DFT results

1. the reaction Al(EtCp)* → Al* + (EtCp)* on Al/Ir-terminated IrAl(110): rev-vdW-DF2 (remark: this method missed its lab check; the saddle has no imaginary mode on a rigid slab) activation energy from the adsorbed reactant 1.18 eV, E$_a$,app (from the gas-phase reactant) -2.37 eV
2. bond-scission step CH$_3$C(O)$_2$CHC(CH$_3$)O(a) → acac(a) + O(a) on the Rh(211) slab, acac: acetylacetonate: optB88-vdW//rev-vdW-DF2 (remark: the same calculation in rev-vdW-DF2 missed its lab check) activation energy from the adsorbed reactant 0.35 eV